[r2SCAN+rVV10] monoclinic (P21/c) HfO2 with Gd on 6.25% of the cation sites, Sc on 6.25% of the cation sites and compensating vacancies on 3.12% of the O sites, stress-free, one quasi-random Hf28Gd2Sc2O62 cell: mean static permittivity (at fixed strain) = 17.2, lowest principal static permittivity (at fixed strain) = 14.7, middle principal static permittivity (at fixed strain) = 17.5, highest principal static permittivity (at fixed strain) = 19.2
[r2SCAN+rVV10] OH-terminated α-cristobalite SiO2(101) with 4.9 single Si-OH groups per nm², band of the twist of CH2 bonded to C and N (mixed with the rock of CH3 bonded to C; the lower in wavenumber of 2 such; one mode per cell) at the reacting site after the step O-H* + Hf(NEtMe)4 → O-Hf(NEtMe)3* + HNEtMe, cell area 1.6 nm² (remark: not checked against measurements; the product may have lower forms): infrared intensity (per cell, field normal to the surface) = 0.7 km/mol